Calculated properties

According to HSE06 hybrid DFT, ZrCrAl (#74) has a calculated E_gap of 0.0 eV.
According to r2SCAN meta-GGA, Cu4Zn3 (#148) has a calculated E_gap of 0.0 eV.
According to HSE06 hybrid DFT, C10H15Cl2N3Zn (#2) has a calculated E_gap of 3.7 eV.
At the HSE06 hybrid DFT level, 1T-PtSe2 (P-3m1) shows a calculated E_gap of 0.0 eV. As measured, PtSe2 (1T, P-3m1) has a band gap of 0.62 eV (film, bilayer, scanning tunneling spectroscopy).